Formula & Case & Theory & Remark & Change in transition-state energy from the clean surface, with both energies relative to the gas [eV] \\
\hline
Si$_2$H$_6$(ad) → SiH$_3$SiH$_2$(ad) + H(ad) on NiSi(111) (Ni/Si-terminated) with dmap precoverage 1.9 nm⁻² & 1.54 nm² cell, dmap: 1-dimethylamino-2-propoxide & rev-vdW-DF2 & this method missed its lab check on clean surfaces' barriers; the layer has a lower arrangement that the search missed; the surface itself rearranges; the clean surface's cell may differ in width; the clean surface's value is doubtful & 0.06 \\
HCOOH(a) → HCOO(a) + H(a) on the Ir(111) surface with a preadsorbed chlorine density of 7.8 atoms/nm² & in-plane cell area 1.03 nm² & RPBE//rev-vdW-DF2 & the search may have missed a lower arrangement of the layer; it binds differently on the clean surface & 1.61 \\
the reaction Ru(acac)2(CO)2* → Ru(acac)(CO)2* + acac* on Al-terminated RuAl(100) precovered with 4.3 C2H5 per nm² & 1.61 nm² cell, acac: acetylacetonate & optB88-vdW//rev-vdW-DF2 & the same calculation in rev-vdW-DF2 missed its lab check on clean surfaces' barriers; the clean surface was searched harder than the layer; only an estimate, as no saddle converged; it binds differently on the clean surface & 2.41 \\
dissociation of adsorbed TiCl$_4$ into adsorbed TiCl$_3$ and Cl on the Si-terminated C54-TiSi$_2$(111) surface precovered with 3.7 N(CH$_3$)$_2$/nm² & in-plane cell area 1.36 nm² & optB88-vdW//rev-vdW-DF2 & the same calculation in rev-vdW-DF2 missed its lab check on clean surfaces' barriers; the surface itself rearranges; the layer rearranges into a higher form than its reference, and a lower one may exist; it binds differently on the clean surface & 0.96 \\
the reaction H2O2* → 2 OH* on Rh(111) precovered with 6.0 Cl per nm² & 1.01 nm² cell & RPBE//rev-vdW-DF2 & the saddle has no imaginary mode on a rigid slab; the saddle is mainly another motion than the bond's breaking; the clean surface's value is doubtful & 0.11 \\
dissociation step *Ru(CO)$_4$ → *Ru(CO)$_3$ + *CO on O/Ru(0001) with 5.9 O atoms per nm² already on the surface & in-plane cell area 1.02 nm² & rev-vdW-DF2 & this method missed its lab check on clean surfaces' barriers; the layer rearranges into a higher form than its reference, and a lower one may exist; the clean surface's value is doubtful & 1.05 \\
RuF₅* → RuF₄* + F* on CsCl-type RuSi(110), Ru/Si termination, 16.5 Ru per nm² precoverage & slab cell with a surface area of 0.97 nm² & RPBE//rev-vdW-DF2 & the clean surface's value is doubtful & -1.39 \\
loss of CH$_3$ from adsorbed Ta(CH$_3$)$_3$Cl$_2$, giving Ta(CH$_3$)$_2$Cl$_2$* and CH$_3$*, on Si-terminated TaSi$_2$(10-12) already carrying 3.9 N(CH$_3$)$_2$ per nm² & in-plane cell area 1.53 nm² & rev-vdW-DF2 & this method missed its lab check on clean surfaces' barriers; the layer rearranges into a higher form than its reference, and a lower one may exist; getting through the layer probably has a higher barrier; it binds differently on the clean surface & 2.67 \\
the reaction MoH2Cp2* + H* → MoHCp2* + H2* on Si-terminated tetragonal MoSi2(112) precovered with 7.3 H per nm² & 1.65 nm² cell & r2SCAN+rVV10//rev-vdW-DF2 & the same calculation in rev-vdW-DF2 missed its lab check on clean surfaces' barriers; the clean surface's value is doubtful; the clean surface's cell may differ in width & 0.27 \\
the reaction Si2H6* → SiH3SiH2* + H* on Si-terminated NbSi2(10-12) precovered with 13.7 Si per nm² & 1.53 nm² cell & rev-vdW-DF2 & this method missed its lab check on clean surfaces' barriers; the layer has a lower arrangement that the search missed; it binds differently on the clean surface & 1.13 \\
reaction Pt(CH3)3(Cp)* → Pt(CH2)(CH3)2(Cp)* + H* on Si-terminated PtSi(011) (axes b < a < c) precovered with 3.8 CH3 per nm² & in-plane cell area 1.58 nm² & optB88-vdW//rev-vdW-DF2 & the same calculation in rev-vdW-DF2 missed its lab check on clean surfaces' barriers; it binds differently on the clean surface & 0.18 \\
reaction H2* → 2 H* on Si-terminated IrSi(011) (axes b < a < c) precovered with 8.9 Cl per nm² & in-plane cell area 1.57 nm² & optB88-vdW//rev-vdW-DF2 & the same calculation in rev-vdW-DF2 missed its lab check on clean surfaces' barriers; it binds differently on the clean surface; the clean surface's value is doubtful & -0.22 \\